Simulation summary

near-interface Si dangling bond (three Si–C back bonds) in model 2 of polar-face 4H-SiC/SiO2 after F addition, 0.8 Å deep in 4H-SiC, interface 1, Si-face (0001) 4H-SiC/SiO2 by HSE06 (remark: one site in one model; the site was built around H, so may be tight; a lower structure may be missing; not checked against measurements) → binding energy (positive if bound) relative to interstitial F 7.2 Å into the 4H-SiC (Fermi level at the VBM of 4H-SiC) 4.31 eV, binding energy (positive if bound) relative to interstitial F 7.2 Å into the 4H-SiC (Fermi level at mid-gap of 4H-SiC) 6.16 eV, binding energy (positive if bound) relative to interstitial F 7.2 Å into the 4H-SiC (Fermi level at the CBM of 4H-SiC) 4.59 eV